DFT results

N at the Σ13 (510) symmetric tilt grain boundary about [001] in bcc W, areal solute density 1/0.77 nm⁻²; r2SCAN (remark: this method missed its lab check); segregation energy at the most stable site, relative to an interstitial site in bulk W (negative = favorable segregation) -2.71 eV